r2SCAN+rVV10 predicts that glassy 52.7In$_{2}$O$_{3}$-29SnO$_{2}$-10.7WO$_{3}$-7.6MgO (mol%) (remark: a learned potential made the glass) has a constant-volume specific heat (harmonic approximation, 500 K) of 0.422 J g⁻¹ K⁻¹ and a constant-volume specific heat (harmonic approximation, 600 K) of 0.435 J g⁻¹ K⁻¹.
r2SCAN+rVV10 gives glassy C$_{90}$Si$_{10}$ (mass density 3.299 g cm⁻³) (remark: a learned potential made the glass; the glass is under strong stress) a constant-volume specific heat (harmonic approximation, 100 K) of 0.0745 J g⁻¹ K⁻¹, a constant-volume specific heat (harmonic approximation, 150 K) of 0.189 J g⁻¹ K⁻¹, a constant-volume specific heat (harmonic approximation, 200 K) of 0.333 J g⁻¹ K⁻¹, a constant-volume specific heat (harmonic approximation, 250 K) of 0.490 J g⁻¹ K⁻¹, a constant-volume specific heat (harmonic approximation, 300 K) of 0.646 J g⁻¹ K⁻¹ and a constant-volume specific heat (harmonic approximation, 400 K) of 0.922 J g⁻¹ K⁻¹.
r2SCAN+rVV10 predicts that amorphous Zr36Hf35Al29 oxide (remark: a learned potential made the glass) has a density of 6.53 g/cc.
r2SCAN+rVV10 predicts that glassy Si$_{36}$H$_{27}$B$_{21}$N$_{16}$ (mass density 2.413 g cm⁻³) (remark: a learned potential made the glass) has a constant-volume specific heat (harmonic approximation, 100 K) of 0.248 J g⁻¹ K⁻¹, a constant-volume specific heat (harmonic approximation, 150 K) of 0.426 J g⁻¹ K⁻¹, a constant-volume specific heat (harmonic approximation, 200 K) of 0.593 J g⁻¹ K⁻¹, a constant-volume specific heat (harmonic approximation, 250 K) of 0.741 J g⁻¹ K⁻¹, a constant-volume specific heat (harmonic approximation, 300 K) of 0.868 J g⁻¹ K⁻¹ and a constant-volume specific heat (harmonic approximation, 400 K) of 1.06 J g⁻¹ K⁻¹.